Simulation summary

MgV2O5 in Cmcm by r2SCAN+rVV10 -> largest single-site spin moment (m_max) 0.777 Bohr magnetons
YRhAuIn in Pmmm by HSE06 -> lowest zone-center optical phonon frequency (negative if imaginary) 43.69 cm⁻¹
Pt2Cu3 in R-3m, +1.2% equibiaxial strain in (0001) by SevenNet-l3i5 (machine-learned potential) -> cell volume per atom 14 Å3/atom
TaNbPt in Fmmm by SevenNet-l3i5 (machine-learned potential) (remark: doubtful: it relaxed to a cell whose proportions differ from the given one's by over 8%) -> formation energy from the elements -0.4 eV per atom
MgCdSnS3 in P3m1, +0.5% equibiaxial strain in (11-20) by PET-OMat-S (machine-learned potential) -> strain-induced change in total energy 0.315 meV/atom, mean in-plane stress σ∥ (positive = tensile) 0.510 GPa
CdMg2SeTe2 in C222, on the lattice of CdMg2STe2 by PBEsol (remark: without LO-TO splitting) -> highest-frequency Γ mode without LO–TO splitting 307 cm⁻¹
HfCuSn in P63mc by PBEsol (remark: without LO-TO splitting) -> highest-frequency Γ mode without LO–TO splitting 214 cm⁻¹
KLiGeCl6 in F-43m by PET-OMat-S (machine-learned potential) -> lowest zone-center optical phonon frequency (negative if imaginary) -184.4 cm⁻¹
VWPt6 in P-6m2 by HSE06 -> lowest zone-center optical phonon frequency (negative if imaginary) 57.79 cm⁻¹
La2PtGe in Amm2 by PBEsol (remark: without LO-TO splitting) -> highest-frequency Γ mode without LO–TO splitting 155 cm⁻¹
Sc3Cu2Zn3 in P-62m by r2SCAN -> crystallographic density Dx 5.547 g/cm³, ⟨dNN⟩ 2.664 angstrom, ⟨dNN⟩ (Cu site, 9-fold coordination) 2.677 angstrom
B3N2P in I-4m2, P = 9 GPa by HSE06 -> calculated minimum direct band gap 2.659 eV